PtNi5 (space group P-6m2), +1.5% biaxial strain in the (0001) plane, other dimensions held / HSEsol / magnetization M 0.96 μB/atom
Cs2SrMnBr6 (space group Fm-3m) / TASK / magnetization M 0.50 μB/atom